DFT results

r2SCAN molecular dynamics gives the recoil ejection of NH3 from the surface of mixed NH2/NH3-terminated GaN(0001), 3:1 NH2:NH3 over the top Ga atoms (2.521 eV center-of-mass recoil of NH3 along the outward normal, with its N atom 0.55 Å below the highest atom and 1 N-Ga bond to the substrate, cell area 1.05 nm², T = 0 K, one trajectory) (remark: may be off, as the trajectory didn't conserve energy well) an outward z-displacement of NH3 at time 134.8 fs of 3.50 Å.